1. Fe₂Co(110) surface (space group P4/mmm): r2SCAN work function 4.86 eV
2. SrPd₂As₂ (space group P4/mmm): r2SCAN calculated band gap 0.00 eV; vs experiment: SrPd2As2 (ThCr2Si2 type, collapsed tetragonal, I4/mmm): band gap 0 eV (a metal, no gap)